First-principles data

r²SCAN+rVV10 gives the In3CuNi(01-11) surface [P3m1, #156] (NM calculation) a specific surface energy of 1.12 J/m². r²SCAN+rVV10 predicts that the (010) surface of Rb2GeCl4 [P21212] (another cut) has a specific surface energy of 0.19 J/m². r2SCAN gives the TaSi2AsP3(100) surface [Pnma, #62] a specific surface energy of 0.04 J/m². r2SCAN predicts that the (110) surface of LiCuP2N4 [I-4] has a specific surface energy of 2.26 J/m². r²SCAN+rVV10 predicts that the D0a AlCu3(102) surface has a specific surface energy of 1.87 J/m². r2SCAN predicts that the CoFe2B3(120) surface [P-1, #2] has a specific surface energy of 2.10 J/m². r²SCAN+rVV10 predicts that the (001) surface of In23MoAs7Te24Se [Cm] has a specific surface energy of 0.39 J/m². r2SCAN gives the NiTbP(10-12) surface [P63/mmc, #194] (NM calculation) a specific surface energy of 1.43 J/m². r²SCAN+rVV10 predicts that the Ga4In4Zn5S17(211) surface [I-4, #82] (remark: may be polar) has a specific surface energy of 0.72 J/m². r2SCAN predicts that the SnRh(100) surface [P213, #198] has a specific surface energy of 1.09 J/m². r2SCAN predicts that the AlPtNi4Co4(131) surface [Cmmm, #65] has a specific surface energy of 2.23 J/m². r2SCAN gives the Na7O6P(011) surface [Pna21, #33] (remark: may be polar) a specific surface energy of 0.53 J/m².